Computed values

| compound | system | functional | remark | D_0 [eV] |
|---|---|---|---|---|
| gas-phase dissociation TiCl3(acac) → TiCl2(acac) + Cl | acac: acetylacetonato | ωB97M-V//ωB97X-D3(BJ) | not checked against measurements | 2.86 |
| the gas-phase dissociation TiF(OH) → Ti(OH) + F | - | ωB97M-V//ωB97X-D3(BJ) | not checked against measurements; a ground state's spin is unsure | 6.57 |
| gas-phase dissociation GaMe2(StBu) → GaMe(StBu) + CH3 | - | r2SCAN-D4//ωB97X-D3(BJ) | not checked against measurements | 2.87 |
| gas-phase dissociation YMe → Y + CH3 | - | B2GP-PLYP-D3(BJ)//ωB97X-D3(BJ) | not checked against measurements; an atom's spin-orbit lowering may be too small | 2.85 |
| gas-phase bond fission of CF₃SO₃H yielding CF₃SO₃ + H | parent molecule: trifluoromethanesulfonic acid | CCSD(T)//ωB97X-D3(BJ) | not checked against measurements | 4.71 |
| the gas-phase dissociation GeCl2(OMe) → GeCl2 + OCH3 | - | PBE0-D3(BJ)//ωB97X-D3(BJ) | not checked against measurements | 1.62 |
| the gas-phase dissociation CrMe2 → CrMe + CH3 | - | PBE0-D3(BJ)//ωB97X-D3(BJ) | not checked against measurements | 1.94 |
| the gas-phase dissociation TaO(OH)2 → Ta(OH)2 + O | - | PBE0-D3(BJ)//ωB97X-D3(BJ) | not checked against measurements; a ground state's spin is unsure | 7.81 |
| gas-phase dissociation Cu(nacnac)(NH3) → Cu(NH3) + nacnac | nacnac: N,N'-dimethyl-2,4-pentanediiminato | PBE0-D3(BJ)//ωB97X-D3(BJ) | not checked against measurements | 3.62 |
| gas-phase dissociation Zn(OH)(dmap) → Zn(dmap) + OH | dmap: 1-dimethylamino-2-propoxo | B2GP-PLYP-D3(BJ)//ωB97X-D3(BJ) | not checked against measurements | 4.33 |
| gas-phase dissociation MeSH → SMe + H | parent molecule: methanethiol | r2SCAN-D4//ωB97X-D3(BJ) | not checked against measurements | 3.54 |
| gas-phase dissociation AlHMeCl → AlMeCl + H | - | PBE0-D3(BJ)//ωB97X-D3(BJ) | not checked against measurements | 3.36 |
| the gas-phase dissociation Al(SiH3) → Al + SiH3 | - | r2SCAN-D4//ωB97X-D3(BJ) | not checked against measurements | 2.21 |
| gas-phase dissociation BMe2(SiCl3) → BMe2 + SiCl3 | - | PBE0-D3(BJ)//ωB97X-D3(BJ) | not checked against measurements | 3.70 |
| gas-phase bond fission of RuO₂Br yielding RuOBr + O | - | ωB97M-V//ωB97X-D3(BJ) | not checked against measurements; unsure, as CCSD(T) disagrees; a ground state's spin is unsure | 4.62 |
| the gas-phase dissociation ZrCl3(NH2) → ZrCl3 + NH2 | - | CCSD(T)//ωB97X-D3(BJ) | not checked against measurements | 4.27 |